According to r2SCAN, Pd₂YZn₃ (P6/mmm) has a bare intraband plasma frequency ħω_p of 6.20 eV, a smallest eigenvalue of the unscreened plasma frequency tensor of 5.57 eV, a lowest plasmon energy of 12.02 eV, a plasmonic FOM (−Re ε/Im ε) at 633 nm of 1.3, a solar-weighted absorptance of an optically thick sample of 30 % and a VLT (10 nm film) of 48 %. At the r2SCAN level, B₄Ti₃W₃ (Amm2) shows a bare intraband plasma frequency ħω_p of 3.99 eV, a smallest eigenvalue of the unscreened plasma frequency tensor of 3.09 eV, a lowest plasmon energy of 23.27 eV, a solar-weighted absorptance of an optically thick sample of 44 %, a VLT (10 nm film) of 19 % and a width of the energy range where the principal components of Re ε differ in sign of 0.00 eV. At the r2SCAN level, AuPrSn (P6₃/mmc) shows a bare intraband plasma frequency ħω_p of 2.39 eV, a smallest eigenvalue of the unscreened plasma frequency tensor of 1.59 eV, a lowest plasmon energy of 12.18 eV, a plasmonic FOM (−Re ε/Im ε) at 633 nm of 0.17, a solar-weighted absorptance of an optically thick sample of 47 % and a VLT (10 nm film) of 34 %. At the r2SCAN level, Ir₅NiZn₆ (Cmmm) shows a bare intraband plasma frequency ħω_p of 6.17 eV, a smallest eigenvalue of the unscreened plasma frequency tensor of 5.77 eV, a lowest plasmon energy of 19.97 eV, a plasmonic FOM (−Re ε/Im ε) at 633 nm of 0.27, a solar-weighted absorptance of an optically thick sample of 35 % and a VLT (10 nm film) of 34 %. At the r2SCAN level, CoGa₂Nb₆ (P-62m) shows a bare intraband plasma frequency ħω_p of 3.38 eV, a smallest eigenvalue of the unscreened plasma frequency tensor of 2.44 eV, a lowest plasmon energy of 19.53 eV, a solar-weighted absorptance of an optically thick sample of 40 %, a VLT (10 nm film) of 18 % and a width of the energy range where the principal components of Re ε differ in sign of 0.00 eV. At the r2SCAN level, Ca₂GeRh (Amm2) shows a bare intraband plasma frequency ħω_p of 3.53 eV, a smallest eigenvalue of the unscreened plasma frequency tensor of 1.65 eV, a lowest plasmon energy of 7.87 eV, a plasmonic FOM (−Re ε/Im ε) at 633 nm of 0.38, a solar-weighted absorptance of an optically thick sample of 46 % and a VLT (10 nm film) of 33 %. According to r2SCAN, GaSr₂Zn₄ (P2₁/m) has a bare intraband plasma frequency ħω_p of 3.44 eV, a smallest eigenvalue of the unscreened plasma frequency tensor of 3.38 eV, a lowest plasmon energy of 11.27 eV, a plasmonic FOM (−Re ε/Im ε) at 633 nm of 0.33, a solar-weighted absorptance of an optically thick sample of 35 % and a VLT (10 nm film) of 26 %. At the r2SCAN level, CePt₅ (P6/mmm) shows a bare intraband plasma frequency ħω_p of 4.30 eV, a smallest eigenvalue of the unscreened plasma frequency tensor of 3.58 eV, a plasmonic FOM (−Re ε/Im ε) at 633 nm of 0.28, a solar-weighted absorptance of an optically thick sample of 34 %, a VLT (10 nm film) of 17 % and an average interband ε₂ between 800 and 2500 nm of 44. According to r2SCAN, GeLa₆Zn₅ (Cmmm) has a bare intraband plasma frequency ħω_p of 2.71 eV, a smallest eigenvalue of the unscreened plasma frequency tensor of 2.43 eV, a lowest plasmon energy of 12.08 eV, a plasmonic FOM (−Re ε/Im ε) at 633 nm of 0.30, a solar-weighted absorptance of an optically thick sample of 39 % and a VLT (10 nm film) of 24 %. According to r2SCAN, Ca₃Ga₄Y (P4/mmm) has a bare intraband plasma frequency ħω_p of 5.26 eV, a smallest eigenvalue of the unscreened plasma frequency tensor of 5.07 eV, a lowest plasmon energy of 11.55 eV, a plasmonic FOM (−Re ε/Im ε) at 633 nm of 0.17, a solar-weighted absorptance of an optically thick sample of 36 % and a VLT (10 nm film) of 23 %. According to r2SCAN, Al₂Co₃Ga (P4/mmm) has a bare intraband plasma frequency ħω_p of 3.94 eV, a solar-weighted absorptance of an optically thick sample of 48 %, a VLT (10 nm film) of 28 % and an average interband ε₂ between 800 and 2500 nm of 22. According to r2SCAN, AuGa₂Mg (Cmcm) has a bare intraband plasma frequency ħω_p of 6.44 eV, a smallest eigenvalue of the unscreened plasma frequency tensor of 5.14 eV, a lowest plasmon energy of 13.26 eV, a plasmonic FOM (−Re ε/Im ε) at 633 nm of 0.21, a solar-weighted absorptance of an optically thick sample of 32 % and a VLT (10 nm film) of 15 %. According to r2SCAN, GaHf₄N₂Sn (P-6m2) has a bare intraband plasma frequency ħω_p of 4.87 eV, a smallest eigenvalue of the unscreened plasma frequency tensor of 3.36 eV, a lowest plasmon energy of 16.52 eV, a solar-weighted absorptance of an optically thick sample of 42 %, a VLT (10 nm film) of 21 % and a width of the energy range where the principal components of Re ε differ in sign of 0.00 eV. According to r2SCAN, C₂GeHf₄In (P-6m2) has a bare intraband plasma frequency ħω_p of 4.20 eV, a smallest eigenvalue of the unscreened plasma frequency tensor of 2.89 eV, a lowest plasmon energy of 16.04 eV, a plasmonic FOM (−Re ε/Im ε) at 633 nm of 0.04, a solar-weighted absorptance of an optically thick sample of 46 % and a VLT (10 nm film) of 28 %. At the r2SCAN level, Sc8Co2Ru (C2/m) shows a bare intraband plasma frequency ħω_p of 2.29 eV, a smallest eigenvalue of the unscreened plasma frequency tensor of 1.57 eV, a lowest plasmon energy of 13.18 eV, a solar-weighted absorptance of an optically thick sample of 48 %, a VLT (10 nm film) of 22 % and a width of the energy range where the principal components of Re ε differ in sign of 0.00 eV. According to r2SCAN, Ag2InGa2 (P63/mmc) has a bare intraband plasma frequency ħω_p of 6.86 eV, a smallest eigenvalue of the unscreened plasma frequency tensor of 5.13 eV, a lowest plasmon energy of 10.77 eV, a plasmonic FOM (−Re ε/Im ε) at 633 nm of 0.78, a solar-weighted absorptance of an optically thick sample of 22 % and a VLT (10 nm film) of 14 %. According to r2SCAN, Cu₇Pt₅ (C222) has a bare intraband plasma frequency ħω_p of 4.60 eV, a smallest eigenvalue of the unscreened plasma frequency tensor of 3.66 eV, a plasmonic FOM (−Re ε/Im ε) at 633 nm of 0.64, a solar-weighted absorptance of an optically thick sample of 30 %, a VLT (10 nm film) of 22 % and a width of the energy range where the principal components of Re ε differ in sign of 0.00 eV. At the r2SCAN level, PdPtRhW (P4mm) shows a bare intraband plasma frequency ħω_p of 6.96 eV, a smallest eigenvalue of the unscreened plasma frequency tensor of 4.30 eV, a plasmonic FOM (−Re ε/Im ε) at 633 nm of 0.24, a solar-weighted absorptance of an optically thick sample of 28 %, a VLT (10 nm film) of 13 % and a width of the energy range where the principal components of Re ε differ in sign of 0.00 eV. According to r2SCAN, As₂Co₂La (P4/nmm) has a bare intraband plasma frequency ħω_p of 3.64 eV, a smallest eigenvalue of the unscreened plasma frequency tensor of 2.16 eV, a lowest plasmon energy of 16.35 eV, a solar-weighted absorptance of an optically thick sample of 50 %, a VLT (10 nm film) of 35 % and a width of the energy range where the principal components of Re ε differ in sign of 0.00 eV. According to r2SCAN, NiAs-type nickel polonide has a bare intraband plasma frequency ħω_p of 6.17 eV, a smallest eigenvalue of the unscreened plasma frequency tensor of 5.94 eV, a lowest plasmon energy of 18.85 eV, a plasmonic FOM (−Re ε/Im ε) at 633 nm of 0.64, a solar-weighted absorptance of an optically thick sample of 31 % and a VLT (10 nm film) of 33 %. At the r2SCAN level, dimanganese arsenide (P4/nmm) shows a bare intraband plasma frequency ħω_p of 2.92 eV, a smallest eigenvalue of the unscreened plasma frequency tensor of 1.59 eV, a lowest plasmon energy of 17.50 eV, a solar-weighted absorptance of an optically thick sample of 53 %, a VLT (10 nm film) of 27 % and a width of the energy range where the principal components of Re ε differ in sign of 0.00 eV. At the r2SCAN+rVV10 level, La₃Se₅ (P6₃/mcm) shows a bare intraband plasma frequency ħω_p of 3.00 eV, a smallest eigenvalue of the unscreened plasma frequency tensor of 0.17 eV, a lowest plasmon energy of 1.65 eV, an interband threshold energy E_ib of 1.87 eV, a width Δ(ħω) of the transparency band above the plasmon of 0.22 eV and a solar-weighted absorptance of an optically thick sample of 65 %. At the r2SCAN level, L11 AgPd (R-3m) shows a bare intraband plasma frequency ħω_p of 6.45 eV, a smallest eigenvalue of the unscreened plasma frequency tensor of 6.08 eV, a plasmonic FOM (−Re ε/Im ε) at 633 nm of 0.45, a solar-weighted absorptance of an optically thick sample of 34 %, a VLT (10 nm film) of 30 % and a width of the energy range where the principal components of Re ε differ in sign of 0.00 eV. According to r2SCAN, Al₄Co₃ (R-3m) has a bare intraband plasma frequency ħω_p of 5.25 eV, a smallest eigenvalue of the unscreened plasma frequency tensor of 4.61 eV, a lowest plasmon energy of 19.00 eV, a solar-weighted absorptance of an optically thick sample of 50 %, a VLT (10 nm film) of 25 % and a width of the energy range where the principal components of Re ε differ in sign of 0.00 eV.